formula, case, method, remark, result
a free-standing (011) film of 10 cation layers cut from monoclinic (P21/c) HfO2, bare, one-shot HSE06 on r²SCAN+rVV10 orbitals and geometries, this method missed its lab check; the k-mesh can miss a band edge, "ionisation energy (from the bulk band edge, mean of both faces) 7.10 eV"
isolated TiO2(110) slab of 18 cation layers cleaved from bulk anatase (I41/amd), bare surfaces, HSE06 on r²SCAN+rVV10 geometries, this method missed its lab check; the k-mesh can miss a band edge, "ionisation energy (from the bulk band edge, mean of both faces) 8.04 eV"
"free-standing ZrO2 slab (parent phase: monoclinic P21/c, orientation: (-111), cation layers: 5)", top and bottom surfaces each with 1 × (3 O exchanged for 2 N) per 44 Å² cell, r²SCAN+rVV10, the same calculation in HSE06 missed its lab check; the k-mesh can miss a band edge, "ionisation energy (from the bulk band edge, mean of both faces) 6.26 eV"
"freestanding Hf0.5Zr0.5O2 membrane with (111) faces and 5 cation layers, derived from the polar oIII polymorph (Pca2_1)", "polarization along c, alternating Hf/Zr cation planes, 45 Å² surface cell with 1 O added per face in a peroxo configuration", r²SCAN+rVV10, not checked against measurements; the k-mesh can miss a band edge, ionisation energy (polarization's positive face) 5.06 eV; ionisation energy (polarization's negative face) 6.95 eV; electron affinity (polarization's positive face) 3.05 eV; electron affinity (polarization's negative face) 4.94 eV; calculated band gap (counting any surface states) 2.02 eV